Calculated properties

- F⁻ attack on a Sn(OH)3-OSn(OH)3 cluster representing SnO2 with Sn–O bond rupture in aqueous medium, extra explicit waters: 6, etchant: 1 M, path: new group binds to the metal first: r2SCAN-D4/SMD//B3LYP-D4 (remark: this method missed its lab check; rough, as its top isn't a saddle; the metal has fewer neighbors than in many solids, so may react far more easily than its film; the metal may hold too few waters; ωB97M-V's barriers on metals are below measured ones; forms with a further bridge, which can be much lower, were left out) Gibbs free energy barrier at 25 °C (largest rise from the reactants or any preceding minimum) 49.2 kJ/mol, common logarithm of the transition-state theory (TST) rate per bond per second in 1 molar etchant at 25 °C 4.2
- F-43m GaSb host with carbon incorporated at 3.12% of the gallium lattice positions (5.5×10²⁰ cm⁻³), ordered neutral dopants, r2SCAN+rVV10 lattice parameters of the pristine host, spin-orbit coupling neglected: TASK on r2SCAN geometries (remark: not checked against measurements; its carriers are neither clearly free nor bound) calculated centre of gravity of the impurity band in the band gap above the top of the valence band 0.64 eV, calculated minimum energy E_min of the impurity-derived gap states (vs. VBM) 0.00 eV, calculated E_max(in-gap impurity band) − Ev 0.80 eV, degree of filling of the impurity band in the forbidden gap 51 %, fraction of the in-gap impurity band localized on C 13 %, contribution of the atoms neighboring C to the in-gap impurity band 38 %
- Nb self-diffusion in bulk bcc Nb: PBEsol (remark: the same calculation in r2SCAN missed its lab check) vacancy formation energy of Nb 2.87 eV, E_f(Nb_i) 4.25 eV
- gaseous AsMe2(NEt2), name: (diethylamino)dimethylarsine: binary-encounter-Bethe (BEB) theory on Hartree-Fock orbitals with an ωB97M-V threshold (remark: not checked against measurements) electron kinetic energy at the ionisation cross-section peak (E_peak) 72 eV
- amorphous oxide of Ga and Zn in the atomic ratio 5:1, Ga atom (bonded to 4 O; to 5 O without the defect; 3.54 Å from the defect) at interstitial H (charge -1; as H on metal; nearest metals Ga at 1.5 Å, Ga at 2.4 Å, Ga at 2.6 Å, Ga at 3.0 Å and Ga at 3.1 Å): HSE06 on r2SCAN geometries (remark: such values missed their lab check; a learned potential made the glass; usually not the lowest form at this charge) ⁷¹Ga quadrupolar coupling constant C_Q -24.7 MHz
- Ni on the Co sublattice at the Σ5 (310)[001] symmetric tilt GB of CoSi2 with the fluorite structure, solute swapped for a Co atom 0.2 Å from the plane of the boundary, one per 0.89 nm² of boundary area: r²SCAN (remark: not checked against measurements) energy change on moving the solute from a substitutional site in bulk CoSi2 to the segregation site -0.13 eV
- an adlayer of cod on Al/Cu-terminated η2-CuAl(001) (axes b < c < a), 1.48 nm² cell, cod: 1,5-cyclooctadiene: rev-vdW-DF2 (remark: a forced packing, past saturation) work function at a coverage of 3.4 per nm² 4.44 eV, layer-averaged Bader charge of the adsorbates at a surface density of 3.4 nm⁻² -1.07 e, work function at a coverage of 4.1 per nm² 4.10 eV, layer-averaged Bader charge of the adsorbates at a surface density of 4.1 nm⁻² -0.87 e
- bond-breaking step RuCl2(CO)3* → RuCl(CO)3* + Cl* on zinc-precovered ruthenium (0001), 15.7 Zn nm⁻², cell cross-section 1.02 nm^2: harmonic transition-state theory on r2SCAN+rVV10//rev-vdW-DF2 (remark: the same calculation in rev-vdW-DF2 missed its lab check on clean surfaces' barriers; it may split as it lands; may be too fast, as any rise to the separated fragments isn't counted) log10 of the forward rate constant in s⁻¹ at 200 °C 12.9, log10 of the forward rate constant in s⁻¹ at 300 °C 12.9, log10 of the forward rate constant in s⁻¹ at 400 °C 13.0
- HfO2 (orthorhombic, Pca21, polar) with 1.56% of the anions replaced by N and 1.56% by F, uniform P → −P switching, O through the cation planes via Pbcm, unstressed Hf32O62NF cell: LDA (remark: not checked against measurements) ΔEsw (switching barrier) 159.6 meV per formula unit, ΔE between final and initial polarization states, E_final − E_initial, with dopants kept on their original sites 3.2 meV per formula unit, Psp (half the switching charge along c) 66.8 μC/cm²
- amorphous indium gallium zinc oxide with an atomic ratio of In:Ga:Zn = 1:3:6, O atom (neighbours Ga at 1.79 Å (which has 4 O), Zn at 1.91 Å (4 O), Zn at 1.94 Å (4 O)), pristine structure from quench run 6, 1 eV line broadening, absolute energy scale set by the measured peak of ZnO: r2SCAN with a full core hole (remark: such values missed their lab check; a learned potential made the glass) O K-edge XANES onset energy at σ = 0.25 Mb 532.20 eV, center of gravity of the O K-edge absorption from 528 to 548 eV 538.67 eV, O K-edge XAS peak position (only peak) 536.3 eV
- gas-phase abstraction reaction of Nb(CH3)3Cl2 with SiCl3 to give Nb(CH3)3Cl and SiCl4: ωB97M-V//ωB97X-D3(BJ) (remark: this method missed its lab check on transition metals' reaction enthalpies) ΔH_rxn at 298 K -99.8 kJ/mol, ΔG_rxn (100 °C, 1 bar) -104.0 kJ/mol, ΔG_rxn (200 °C, 1 bar) -105.7 kJ/mol, ΔG_rxn (300 °C, 1 bar) -107.6 kJ/mol, ΔG_rxn (400 °C, 1 bar) -109.7 kJ/mol
- Ge-O bond scission in GeF3-OSi(OH)3 (Ge silicate cluster model) by H2O2 in water without O-O bond cleavage, 1 M etchant, 3 more waters treated explicitly, associative channel, distinct from the lowest-lying path found: ωB97M-V/C-PCM//B3LYP-D4 (remark: this method missed its lab check; rough, as a constrained structure stands in for a saddle) Gibbs free energy barrier at 25 °C (largest rise from the reactants or any preceding minimum) 49.1 kJ/mol